DFT results

- WPtSe4 (space group R-3m), 1 + 1 superlattice: DFT-HSE06 calculated VBM–CBM gap 0.00 eV
- AlTiRu4Nb2 (space group P4/mmm), 2 + 2 superlattice: DFT-PBEsol calculated VBM–CBM gap 0.00 eV